Calculated properties

amorphous Ga-Zn mixed oxide with a molar Ga-to-Zn ratio of 1:5, Zn atom (bonded to 4 O; 2.45 Å from the defect) at interstitial H (charge +1; as a hydroxyl; nearest metals Zn at 2.4 Å, Zn at 2.4 Å, Zn at 2.5 Å, Zn at 2.5 Å and Zn at 2.7 Å) by r2SCAN (remark: such values missed their lab check; a learned potential made the glass) -> quadrupole coupling C_Q of ⁶⁷Zn -18.7 MHz, field-gradient asymmetry η 0.52
amorphous In-Zn mixed oxide with a molar In-to-Zn ratio of 1:2, Zn atom (bonded to 4 O at 1.90 to 2.12 Å), defect-free, quenched sample 7 by r2SCAN with semicore states (remark: such values missed their lab check; a learned potential made the glass) -> quadrupole coupling C_Q of ⁶⁷Zn 26.3 MHz